Simulation summary

HLE17 gives MnCo2Ga3 (P4/mmm) (-3.6% biaxial strain in the (110) plane) a net magnetic moment of 0.7 μB per atom.
DFT (LDA) predicts that BFe6GeSi (P-6) has a net magnetic moment of 1.3 μB per atom.
DFT (r2SCAN) predicts that VPdGe (P-62m) (remark: not the ground state) has a net magnetic moment of 0.7 μB per atom.
r2SCAN+rVV10 gives CrSe2 (Pa-3) a net magnetic moment of 0.7 μB per atom.